DFT results

ordered AlSe0.5S0.5, neutral V_S in a sheet, cell size N_atoms = 36 by DFT-PBE → valence band maximum below the vacuum level 5.56 eV
211 MAX phase V2AlC by DFT-r2SCAN → DOS within ~0.4 eV of EF 0.523 states/eV per atom